DFT results

Within r2SCAN, Cs2IBr3 in Cm is found to have a formation energy from the elements of -1.52 eV/atom. Within HISS, Fe3Pt2Pd(1 0 1) in P4/mmm (10.4 Å slab) is found to have a work function Φ of 4.35 eV. Rb2KAt3 in P-3m1 was studied in HISS, where its theoretical minimum direct band gap equals 4.170 eV. Within PBEsol, ZrCuAl in P-62m is found to have a formation energy from the elements of -0.45 eV/atom. Within SOGGA, a tin-for-antimony substitution (SnSb) (site 1 of 2) in Pd12InSb3 in P4/mmm (1 of 6 replaced) is found to have an electronic density of states near the Fermi level (within about 0.4 eV) of 0.386 states/eV per atom. A neutral cadmium-site vacancy (VCd) in CdHg2STe2 in C2 (24 atoms per supercell, pure elements as reference) was studied in MACE-MPA-0+D3(BJ) (machine-learned potential), where its defect formation enthalpy ΔH_f equals 1.66 eV. A zirconium-for-niobium substitution (ZrNb) in CuAu-type NbIr (1 of 16 replaced) was studied in r2SCAN, where its substitution energy equals -0.40 eV. Within HSE06, the (010) surface of ScZr2Au6 in C2/m (15.3 Å film) is found to have a theoretical bandgap energy of 0.00 eV. Within BEEF-vdW, neutral helium at an interstitial site (He_{i}) in MnRh2TeO8 in P2/m (24 atoms per supercell, pure elements as reference) (remark: doubtful: it includes the strain energy of another functional's geometry) is found to have a defect formation enthalpy ΔH_f of 1.94 eV. The (100) surface of LaCoNiAs2 in I-4m2 (8.1 Å film) was studied in HISS, where its magnetization M equals 0.33 μB/atom. Within r2SCAN+D3(BJ)-ATM, Cd substituting for Ag in AuAgF6 in P312 (1 in 6) is found to have a substitution energy of -2.59 eV. A neutral sulfur-site vacancy (VS) (site 2 of 2) in CsAcS2 in R3m (28 atoms per supercell, pure elements as reference) was studied in PBEsol (remark: doubtful), where its defect formation enthalpy ΔH_f equals 4.71 eV. Within PBEsol, Co2Pd3Ni2(11-20) in R3m (3.9 Å slab) is found to have a magnetization M of 0.94 μB/atom. orthorhombic CaVO3 in Pnma was studied in GAM, where its electronic density of states near the Fermi level (within about 0.4 eV) equals 0.445 states/eV per atom. Within r2SCAN+D3(BJ)-ATM, ZrSnS2Se2 in C2/m is found to have a theoretical occupied-unoccupied gap of 0.148 eV. A rhodium-for-platinum substitution (RhPt) in Zr2SnPtS8 in P-3m1 (1 of 4 replaced) was studied in r2SCAN+rVV10, where its cell length a equals 3.634 Å, its lattice parameter c equals 22.60 Å, its average distance from the impurity site to the 6 nearest atoms equals 2.390 Å and its volume change per atom equals -0.972 %.